* otherwise uncovered silicon (001) surface with 2×1 periodicity, reaction BH2* → BH* + H* (decomposition of an adsorbed fragment; the group's H moves to a surface Si atom that is three or more bonds from its site, and its B atom bonds to a surface Ge atom that is bonded to its site) at the two atoms of one dimer (Ge-BH2 and Ge-H), 2.36 nm² surface cell: RPBE//r2SCAN+rVV10 (remark: not checked against measurements; the surface rearranged as it relaxed) reaction energy (to the product, at the best site found) -0.76 eV
* methylated amorphous SiO2 with 2.8 × 10¹⁴ Si-CH3/cm² and 1.4 × 10¹⁴ OH/cm² (SiOCH model), reaction O-H* + Ru(tmm)(CO)3 → O-Ru(CO)3(tmm·H)* (Ru(tmm)(CO)3 = tricarbonyl(trimethylenemethane)ruthenium) at a full inhibitor layer of methanesulfonic acid (bound by MeSO3H + OH* → CH3SO3* + H2O; 0.7 per nm²), 1.45 nm² supercell: optB88-vdW//r2SCAN+rVV10 (remark: not checked against measurements; one patch of a glass that a learned potential made; the slab may have a lower form) transition-state energy (relative to the separated reactants) 1.79 eV, activation barrier (from the adsorbed state) 2.43 eV, shift of the transition-state energy by the inhibitor (inhibited less uninhibited surface, each at its best site) 1.56 eV, reaction energy (from the separated reactants to the adsorbed products) 0.76 eV